Simulation summary

formula, functional, remark, result
HfₓZr₁₋ₓO₂ (x = 0.6)–GaAs interface, dielectric-dependent PBE0, a learned potential made the glass; this method failed its lab check, calculated insulator gap 5.797 eV
"AlP(100) on a Ga₂AsP(001) [zincblende (100)] substrate, lattice match 4", r²SCAN+rVV10 with dielectric-dependent hybrid r²SCAN band edges, not checked against measurements, valence offset (film less substrate) -1.05 eV; conduction offset (film less substrate) -0.35 eV